* Ti on the Cu site at the (101)[010] symmetric tilt grain boundary in θ-CuAl$_{2}$, A = 0.92 nm² per solute: RPBE (remark: not checked against measurements; a lower structure of the clean boundary exists; the solute relaxes over 1 Å off that site) energy change on moving the solute from a substitutional site in bulk CuAl$_{2}$ to the most stable segregation site -0.23 eV